Relaxed structures from a DFT study of interstitial As in Mg3CdTe4 (P-43m)

They can include metastable forms and reference structures, such as a clean host or a free molecule. Learned potentials proposed many of the starting structures, and made any amorphous part.

A periodic cell (AsCd6Mg18Te24, charge +5), relaxed in DD-RSH-CAM with forces of up to 0.12 eV/Å left:
49
Lattice="6.4584 -6.4584 6.4584 6.4584 -6.4584 -6.4584 6.4584 12.9167 0" pbc="T T T"
Te 11.457 4.718 -4.783
Te 8.108 -4.702 -4.688
Te 8.141 1.679 -4.717
Mg 9.838 0.027 -3.35
Mg 9.701 6.253 -3.403
As 6.624 -3.214 -3.175
Mg 13.085 3.092 -3.223
Mg 6.485 3.314 -3.218
Mg 9.826 -6.466 -3.057
Te 11.388 -4.755 -1.651
Te 5.031 -4.698 -1.726
Te 8.062 -1.683 -1.672
Te 11.354 1.595 -1.67
Te 8.213 -8.146 -1.625
Te 14.708 -1.698 -1.623
Te 4.846 1.75 -1.563
Te 8.17 4.866 -1.65
Cd 13.286 -6.174 -0.218
Cd 12.845 -0.232 -0.209
Mg 16.208 3.029 -0.174
Mg 9.721 3.179 -0.116
Mg 9.826 -3.308 0.046
Mg 3.348 3.452 0.018
Cd 6.51 6.457 -0.026
Mg 16.228 -3.27 0.061
Cd 6.406 0.126 0.059
Cd 19.214 0.091 0.11
Mg 3.199 -3.059 0.169
Cd 13.17 6.186 0.216
Te 8.152 -4.821 1.607
Te 11.295 -1.626 1.623
Te 8.212 1.593 1.562
Te 14.57 1.625 1.618
Te 11.239 4.788 1.559
Te 8.227 8.037 1.569
Te 4.856 -1.545 1.666
Te 4.978 4.817 1.684
Te 11.521 -8.213 1.789
Mg 6.524 -3.178 3.181
Mg 9.735 -0.002 3.217
Mg 6.648 3.209 3.182
Mg 12.707 3.181 3.213
Mg 16.04 3.227 3.221
Mg 9.733 6.409 3.209
Mg 9.678 -6.237 3.394
Te 4.954 -4.863 4.707
Te 8.067 -8.069 4.8
Te 8.141 -1.653 4.796
Te 11.276 1.581 4.866

A periodic cell (AsCd6Mg18Te24, charge +2, atomic moments summing to 0.5 μB), relaxed in r2SCAN+rVV10:
49
Lattice="6.4584 -6.4584 6.4584 6.4584 -6.4584 -6.4584 6.4584 12.9167 0" pbc="T T T"
Te 8.043 -4.944 -4.874
Te 8.09 1.643 -4.816
Te 11.28 4.806 -4.782
As 9.384 -2.94 -3.518
Mg 9.716 -6.546 -3.164
Mg 6.314 -3.241 -3.215
Mg 9.712 0.132 -3.219
Mg 12.93 3.228 -3.204
Mg 9.686 6.462 -3.224
Te 11.253 -11.237 -1.657
Te 4.825 1.629 -1.688
Te 11.33 -4.859 -1.608
Te 14.583 -1.617 -1.61
Te 11.32 1.635 -1.6
Te 8.12 4.79 -1.627
Te 14.545 4.806 -1.606
Te 11.274 8.059 -1.596
Te 8.12 11.252 -1.626
Te 8.046 -1.584 -1.52
Cd 6.637 6.66 -0.202
Mg 3.223 3.226 -0.13
Mg 16.143 -3.218 0.026
Cd 12.954 -0.003 0.022
Mg 9.739 3.242 0.013
Mg 16.12 3.212 0.029
Cd 12.921 6.436 0.02
Mg 9.687 9.662 0.018
Cd 12.963 -6.501 0.054
Mg 9.741 -3.275 0.077
Cd 6.267 0.198 0.21
Te 11.268 -8.092 1.627
Te 8.101 -4.843 1.635
Te 11.308 -1.633 1.635
Te 8.156 1.635 1.647
Te 4.939 4.86 1.581
Te 4.83 -1.681 1.661
Te 14.556 1.624 1.663
Te 11.296 4.827 1.654
Te 8.098 8.099 1.667
Mg 9.662 -6.483 3.216
Mg 6.505 -3.257 3.231
Mg 12.934 -3.203 3.22
Mg 9.72 -0.034 3.232
Mg 12.917 3.223 3.219
Mg 9.699 6.444 3.223
Mg 6.56 3.203 3.288
Te 8.087 -1.621 4.811
Te 11.239 1.663 4.811
Cd 12.691 6.266 6.245

A periodic cell (AsCd6Mg18Te24, charge +2, atomic moments summing to 0.5 μB), relaxed in r2SCAN+rVV10:
49
Lattice="6.4584 -6.4584 6.4584 6.4584 -6.4584 -6.4584 6.4584 12.9167 0" pbc="T T T"
Cd 12.873 6.497 -6.408
Te 8.103 -4.823 -4.832
Te 11.278 -1.626 -4.797
Te 8.095 1.657 -4.784
Te 11.277 4.827 -4.817
As 3.536 -3.515 -3.524
Mg 9.709 -6.432 -3.243
Mg 6.599 -3.213 -3.218
Mg 9.691 -0.002 -3.228
Mg 6.445 3.228 -3.198
Mg 12.888 3.204 -3.247
Mg 9.662 6.331 -3.201
Te 14.595 -1.664 -1.653
Te 14.547 4.824 -1.701
Te 11.253 -4.791 -1.628
Te 8.105 -1.602 -1.601
Te 4.824 1.648 -1.609
Te 11.254 1.665 -1.626
Te 8.056 4.818 -1.591
Te 4.872 -4.867 -1.514
Cd 13.145 -6.259 -0.218
Cd 12.741 -0.205 -0.204
Mg 16.141 3.224 -0.139
Mg 9.69 -3.199 0.019
Mg 16.149 -3.238 0.023
Cd 6.456 0.022 0.015
Mg 3.254 3.245 0.027
Mg 9.643 3.214 0.021
Cd 6.426 6.459 0.025
Mg 9.634 9.737 0.084
Cd 13.111 6.261 0.201
Te 11.329 -7.976 1.569
Te 4.82 -1.61 1.636
Te 14.437 1.598 1.588
Te 11.226 4.829 1.646
Te 8.067 8.09 1.638
Te 8.091 -4.78 1.657
Te 11.282 -1.639 1.669
Te 8.081 1.63 1.654
Mg 6.422 -3.198 3.228
Mg 9.685 0.018 3.221
Mg 6.459 3.236 3.216
Mg 9.661 6.494 3.232
Mg 9.661 -6.377 3.282
Mg 12.816 3.259 3.29
Te 4.838 -4.835 4.81
Te 8.127 -1.673 4.799
Te 14.51 4.86 4.848
Te 11.258 1.618 4.852

A periodic cell (AsCd6Mg18Te24, atomic moments summing to 0.5 μB), relaxed in r2SCAN+rVV10:
49
Lattice="6.4584 -6.4584 6.4584 6.4584 -6.4584 -6.4584 6.4584 12.9167 0" pbc="T T T"
Te 8.253 -4.65 -4.912
Te 11.276 -1.518 -4.857
Te 10.44 3.975 -4.585
As 12.252 5.77 -4.34
Mg 9.681 -6.387 -3.276
Mg 6.565 3.245 -3.261
Mg 6.562 -3.219 -3.246
Mg 9.706 0.101 -3.24
Mg 12.936 3.364 -3.117
Mg 9.811 6.468 -3.133
Te 14.505 -1.572 -1.813
Te 11.312 -4.799 -1.69
Te 8.153 -1.589 -1.656
Te 4.88 1.678 -1.694
Te 8.239 -8.059 -1.552
Te 4.875 -4.706 -1.568
Te 11.356 1.638 -1.57
Te 8.092 4.895 -1.579
Mg 15.856 -3.509 -0.437
Cd 12.808 -6.587 -0.122
Mg 9.737 -3.211 -0.05
Cd 6.47 0.017 -0.055
Mg 3.336 3.355 -0.106
Mg 9.772 -9.746 0.02
Cd 6.512 -6.421 -0.032
Mg 3.214 -3.134 0.01
Cd 12.985 -0.026 0.017
Mg 9.707 3.252 -0.017
Cd 6.469 6.557 0.017
Te 14.426 -4.962 1.521
Te 8.15 -4.791 1.594
Te 11.35 -1.678 1.599
Te 4.832 -1.563 1.613
Te 14.661 1.562 1.643
Te 8.098 1.653 1.587
Te 11.318 4.86 1.586
Te 8.049 8.235 1.641
Te 11.314 -8.141 1.652
Mg 6.493 -3.186 3.137
Mg 9.72 -0.017 3.095
Mg 12.982 3.242 3.117
Mg 6.417 3.258 3.107
Mg 9.697 6.523 3.111
Mg 9.752 -6.414 3.169
Te 8.143 -8.072 4.715
Te 4.845 -4.78 4.705
Te 8.122 -1.602 4.728
Te 11.347 1.596 4.655
Cd 6.594 -6.317 6.256
